{"formula": "La2InGa3Al4", "sg": "Amm2", "xc": "HSE12s", "DOS near EF (about ±0.2 eV) [states/eV per atom]": 0.452}
{"formula": "ScPdAuZn", "sg": "F-43m, cubic", "xc": "r²SCAN", "DOS near EF (about ±0.2 eV) [states/eV per atom]": 0.446, "average vF [10⁵ m/s]": 7.358, "orientationally averaged unscreened plasma frequency [eV]": 6.374, "bulk resistivity × MFP, directional mean [10⁻¹⁶ Ω m²]": 9.399}
{"formula": "MgLaPt2P2", "sg": "P-3m1", "case": "on the lattice of MgLaNi2P2", "xc": "N12", "DOS near EF (about ±0.2 eV) [states/eV per atom]": 0.372}
{"formula": "AlGa", "sg": "P-6m2", "xc": "PBEsol+D3(BJ)+SOC", "DOS near EF (about ±0.2 eV) [states/eV per atom]": 0.415}
{"formula": "SrFeCoSi2", "sg": "I-4m2", "case": "+0.75% biaxial strain in the (001) plane", "xc": "GGA-PBEsol", "DOS near EF (about ±0.2 eV) [states/eV per atom]": 0.601, "strain energy Es [meV atom⁻¹]": 1.323, "half-trace of the in-plane stress tensor (compression negative) [GPa]": 1.790}
{"formula": "Cu₃In₂", "sg": "P-3m1, trigonal", "case": "in the Ag₃In₂ lattice", "xc": "HSE12", "DOS near EF (about ±0.2 eV) [states/eV per atom]": 0.246}
{"formula": "CoB", "sg": "Pnma, orthorhombic", "case": "under +3% shear between [001] and [010]", "xc": "WC", "DOS near EF (about ±0.2 eV) [states/eV per atom]": 0.216}
{"formula": "ZnSnAs₂", "sg": "R3m, rhombohedral", "xc": "GGA-PBEsol", "DOS near EF (about ±0.2 eV) [states/eV per atom]": 0.071}
{"formula": "ZrCuAg", "sg": "I4mm, tetragonal", "case": "in the ZrPdAg lattice", "xc": "r2SCAN+SOC", "DOS near EF (about ±0.2 eV) [states/eV per atom]": 0.521, "average vF [10⁵ m/s]": 2.260}
{"formula": "SrMn₂P₂", "sg": "P-3m1, trigonal", "xc": "r²SCAN", "remark": "doubtful: it relaxed to a cell whose proportions differ from the given one's by over 8%", "DOS near EF (about ±0.2 eV) [states/eV per atom]": 0.293, "spin polarisation near the Fermi level [%]": -37.34, "highest spin magnetic moment among all atomic sites [Bohr magnetons]": 4.380}
{"formula": "Ni5Ge", "sg": "C2/m", "xc": "AM05", "DOS near EF (about ±0.2 eV) [states/eV per atom]": 1.333, "spin polarisation near the Fermi level [%]": -24.04, "highest spin magnetic moment among all atomic sites [Bohr magnetons]": 0.183}
{"formula": "La₂Ge₂Te", "sg": "R-3m, rhombohedral", "xc": "GGA-PBEsol", "DOS near EF (about ±0.2 eV) [states/eV per atom]": 0.400}